Simulation summary

The reaction Zr* + 4 F* + 4 Hhfac(g) → Zr vacancy + Zr(hfac)4(g) + 4 HF(g) at a top Zr atom (originally bonded to 6 F; already out on the surface, 6.4 Å from its lattice site) on F-terminated m-ZrO2(-111) (18.0 F nm⁻²) (reconstructed surface, 1.33 nm² cell) was studied in ωB97M-V//r2SCAN+rVV10 (remark: r2SCAN+rVV10 missed its lab check on which materials etch; the last uptake includes an O atom's return to its site; the surface has many rebuilt forms, and lower ones may exist; the surface is metastable, as it has a lower form), where its overall reaction energy per atom removed equals 1.74 eV.
Within HSE06-D3(BJ)//r2SCAN+rVV10, the reaction Sc* + 3 F* + CH3OH(g) → Sc vacancy + ScF2(OCH3)(g) + HF(g) at a top Sc atom (originally bonded to 6 F) on ScF3(100) surface at a six-coordinate site (surface unit cell of 1.62 nm²) (remark: r2SCAN+rVV10 missed its lab check on which materials etch; includes a rearrangement of the surface; the vacancy's form may be peculiar to r2SCAN+rVV10) is found to have an overall reaction energy per atom removed of 5.53 eV.